DFT results

At the r²SCAN+rVV10 level, Pb3HgSe4 [P4/mmm] shows a near-Fermi-level density of states (DOS, window half-width ≈ 0.2 eV) of 0.111 states/eV per atom.
According to PBEsol, Ba2RhZnSe6 [Fm-3m] (remark: doubtful) has a near-Fermi-level density of states (DOS, window half-width ≈ 0.2 eV) of 1.174 states/eV per atom.
According to r²SCAN+D3(BJ), TiPt2Se3Te3 [P31m] (+1.2% biaxial strain in the (0001) plane) has a near-Fermi-level density of states (DOS, window half-width ≈ 0.2 eV) of 0.120 states/eV per atom, a strain energy of 2.189 meV/atom and a mean biaxial stress (tension positive) of 1.069 GPa.
At the PBEsol+SOC level, BaLuCuAlO5 [P4mm] shows a near-Fermi-level density of states (DOS, window half-width ≈ 0.2 eV) of 0.083 states/eV per atom.
According to PBEsol, Ag3BiSe4 [I-42m] ((001)-plane biaxial strain: +2.4%) has a near-Fermi-level density of states (DOS, window half-width ≈ 0.2 eV) of 0.599 states/eV per atom, a strain energy of 2.637 meV/atom and a mean biaxial stress (tension positive) of 0.650 GPa.
At the LDA level, W2B (tungsten hemiboride) [I4/mcm] (-2.25% [001] uniaxial strain, lateral dimensions fixed) shows a near-Fermi-level density of states (DOS, window half-width ≈ 0.2 eV) of 0.593 states/eV per atom.
According to MN12-L, Ta2Ir [I4/mmm] has a near-Fermi-level density of states (DOS, window half-width ≈ 0.2 eV) of 0.940 states/eV per atom and a mean Fermi speed of 3.737 10⁵ m/s.
At the OFR2 level, TiMo [Fd-3m] shows a near-Fermi-level density of states (DOS, window half-width ≈ 0.2 eV) of 1.578 states/eV per atom.
At the TM level, Mn2C [P6_3/mmc] shows a near-Fermi-level density of states (DOS, window half-width ≈ 0.2 eV) of 0.497 states/eV per atom.
According to LDA, ZrPd2Ga [P6_3/mmc] has a near-Fermi-level density of states (DOS, window half-width ≈ 0.2 eV) of 0.615 states/eV per atom.
According to HSE06, U2CoC2 [I4/mmm] has a near-Fermi-level density of states (DOS, window half-width ≈ 0.2 eV) of 0.700 states/eV per atom, a polycrystalline shear modulus in the Voigt-Reuss-Hill approximation of 35.39 GPa, an isotropic Young's modulus in the Voigt–Reuss–Hill (VRH) scheme of 100.4 GPa, an elastic modulus C11 of 286.7 GPa, an elastic modulus C12 of 228.8 GPa and an elastic modulus C13 of 124.3 GPa.
At the HSE06 level, Ca2In6Cd [P-3m1] (cell parameters taken from Sr2In6Cd) shows a near-Fermi-level density of states (DOS, window half-width ≈ 0.2 eV) of 0.355 states/eV per atom.
At the TPSS level, Nb2V2CN3 [Cmmm] shows a near-Fermi-level density of states (DOS, window half-width ≈ 0.2 eV) of 0.571 states/eV per atom.
According to r2SCAN, TiNi3 [P6_3/mmc] has a near-Fermi-level density of states (DOS, window half-width ≈ 0.2 eV) of 0.303 states/eV per atom and a structural energy difference relative to the I4/mmm form of -49.86 meV/atom.
According to HSE06, CaAlCl6 [Fm-3m] has a near-Fermi-level density of states (DOS, window half-width ≈ 0.2 eV) of 0.899 states/eV per atom.
According to HSE06, Ba2IrO4 [I4/mmm] ((100)-plane biaxial strain: +1.6%) has a near-Fermi-level density of states (DOS, window half-width ≈ 0.2 eV) of 0.315 states/eV per atom, a strain energy of 0.934 meV/atom and a mean biaxial stress (tension positive) of 1.199 GPa.
At the r²SCAN+D3(BJ) level, hcp indium metal shows a near-Fermi-level density of states (DOS, window half-width ≈ 0.2 eV) of 0.436 states/eV per atom, a mean Fermi speed of 14.83 10⁵ m/s and a structural energy difference relative to the I4/mmm form of 13.69 meV/atom.
At the TPSS level, BaRhTeO6 [P312] (remark: doubtful: the average over energy may be far from the value at the Fermi level itself, and can even change the other way) shows a near-Fermi-level density of states (DOS, window half-width ≈ 0.2 eV) of 0.518 states/eV per atom.
At the r2SCAN level, ZrPo [P6_3/mmc] (remark: doubtful: the average over energy may be far from the value at the Fermi level itself, and can even change the other way) shows a near-Fermi-level density of states (DOS, window half-width ≈ 0.2 eV) of 0.270 states/eV per atom.
According to r²SCAN+D3(BJ), HgTcF6 [C2/m] (+2.25% shear strain between [001] and [010]) (remark: doubtful: the average over energy may be far from the value at the Fermi level itself, and can even change the other way) has a near-Fermi-level density of states (DOS, window half-width ≈ 0.2 eV) of 1.422 states/eV per atom.
At the OFR2 level, Re6IrCo [P4/mmm] shows a near-Fermi-level density of states (DOS, window half-width ≈ 0.2 eV) of 0.804 states/eV per atom.
According to HSE06, A15 Nb3Sn [Pm-3n] (-3% biaxial strain in the (110) plane) (remark: doubtful: the cells may differ in a second way, such as a distortion that only some of them made, so their differences needn't come from the stated change) has a near-Fermi-level density of states (DOS, window half-width ≈ 0.2 eV) of 0.783 states/eV per atom.
According to PBEsol, Nb4W5Co [P4/mmm] has a near-Fermi-level density of states (DOS, window half-width ≈ 0.2 eV) of 0.727 states/eV per atom, a spin polarization near EF of -6.05 % and a maximum spin magnetic moment on a single atom of 0.992 μ_B.
According to r²SCAN+rVV10, CrGeO3 [Pmma] (ISPIN = 1) has a near-Fermi-level density of states (DOS, window half-width ≈ 0.2 eV) of 0.451 states/eV per atom and a ΔE vs. ferromagnetic start of 1509 meV per Cr atom.